Computed values

* CoNiBeSi [P4mm], H in an interstitial position: r²SCAN Eb of one added H atom -0.62 eV, volume change on inserting one H atom 3.1 Å³, change in total magnetic moment of the cell on adding one H atom 0.69 μ_B
* BiBO3 [P21/c]: HSE06 calculated Eg 4.43 eV
* LuScMg4Rh4 [Amm2], (010)-oriented surface: r²SCAN E_surf 1.21 J m-2
* Ba2Sc8Mg7Zr16C19 [P3m1]: r²SCAN calculated Eg 0.00 eV
* Tl2Ge7S8 [P21/c]: HSE06 calculated Eg 1.05 eV
* KY2Bi20Cu12O24Se10 [P4mm]: r2SCAN+rVV10 E_form -1.06 eV/atom
* WCoB [C2/m]: r²SCAN E_form -0.31 eV/atom
* CuVMo3S8 [P21/c]: r²SCAN mass density 4.76 g/cm3, energy above the lowest-energy combination of other phases 35 meV/atom, cohesive energy 4.70 eV/atom
* HfAuIn [F-43m], neutral In-site vacancy: LDA total magnetic moment difference (cell with one vacancy minus perfect cell) 0.00 μ_B
* ZnSiO2(OH)2 [C2], (101)-oriented surface: r2SCAN+D4 E_surf 0.60 J m-2
* Y2MoO6 [P2/c]: r2SCAN+U modulus of rigidity 73 GPa, elastic modulus (E) 189 GPa
* Li5Zr6PtCu24 [P-4m2], (103)-oriented surface: PBEsol E_surf 1.68 J m-2
* NiTi7O16 [P21/m]: r2SCAN+U magnetic moment per atom 0.00 μB per atom
* CaSmHf8C3N7 [P2/m], (113)-oriented surface: r²SCAN (remark: on (113), N next to Hf, H to N) final-state energy for NH3 dissociation onto adjacent sites (r2SCAN) -0.70 eV
* calcite-type GaBO3, start: r²SCAN: GW (G0W0@r2SCAN) calculated Eg 7.27 eV
* KMn8O16 [P4/n]: PBEsol, with faces that a learned potential relaxed and DFT didn't E_f (5 nm NP, from slabs relaxed by MLIP, not DFT) -1.741 eV/atom
* Y6Pt7Zn [R-3]: r²SCAN mass density 11.35 g/cm3, energy above the lowest-energy combination of other phases 82 meV/atom, cohesive energy 5.89 eV/atom, D(EF) 0.57 per eV per atom
* CsNi12N4 [P4/mmm], (001)-oriented surface: RPBE ΔE_H (RPBE) -0.02 eV
* YCo4Al [Cmmm], H in an interstitial position: r²SCAN Eb of one added H atom 0.24 eV, volume change on inserting one H atom 2.5 Å³, change in total magnetic moment of the cell on adding one H atom 0.09 μ_B, net magnetic moment reduction caused by one added H atom -0.09 μ_B
* Ba6PtBi2 [Immm], (001)-oriented surface: r2SCAN+rVV10 work function 2.19 eV
* Gd3NTe3 [Cmce]: r2SCAN+rVV10 magnetic moment per atom 0.00 μB per atom
* Hf3Ti3C2N3 [Cm]: PBEsol E_form -1.45 eV/atom
* NiFeCrSnO6 [R3]: r2SCANh calculated Eg 2.92 eV
* CsIr2B2 [Fddd]: r2SCAN+rVV10 modulus of rigidity 59 GPa, elastic modulus (E) 156 GPa
* LaTiSbO6 [P312]: HSE06 calculated Eg 4.76 eV
* NbTe [P63/m]: r²SCAN mass density 5.97 g/cm3, energy above the lowest-energy combination of other phases 195 meV/atom, cohesive energy 4.66 eV/atom, D(EF) 0.86 per eV per atom
* Ta3VO [Cm], (010)-oriented surface: r²SCAN E_surf 2.29 J m-2
* NaSrBO3 [P21/c]: HSE06 calculated Eg 5.68 eV
* Ca2PbZrO6 [P-1], neutral O-site vacancy: r2SCAN with the RPA's correction V_O formation energy (RPA-corrected) 3.14 eV
* orthorhombic GdNiO3: r2SCAN+U E_form -2.45 eV/atom
* NiPd2Ag2Al2 [I4/mmm], (001)-oriented surface, no spin: r²SCAN work function 4.15 eV
* Mg4As2Se [Fd-3m]: r²SCAN atomic volume 24.5 Å³ per atom